Calculated properties

α-Al2O3 in R-3c, carbon–silicon defect pair (C_O–Si_Al), charge state +2, total spin 1/2, approximate point group C1 by hybrid DFT (HSE06) => combined contribution of all aluminum atoms to the net spin magnetisation 0.09 electrons, combined contribution of all carbon atoms to the net spin magnetisation 0.69 electrons, combined contribution of all oxygen atoms to the net spin magnetisation 0.22 electrons, combined contribution of all silicon atoms to the net spin magnetisation 0.00 electrons
2H-AlN, calcium–magnesium defect pair (Ca_Al–Mg_Al), q = 0, S = 1, approx. Cs point group by hybrid DFT (HSE06) (remark: the ground state is unsure) => combined contribution of all aluminum atoms to the net spin magnetisation -0.01 electrons, combined contribution of all calcium atoms to the net spin magnetisation 0.10 electrons, combined contribution of all magnesium atoms to the net spin magnetisation 0.00 electrons, combined contribution of all nitrogen atoms to the net spin magnetisation 1.91 electrons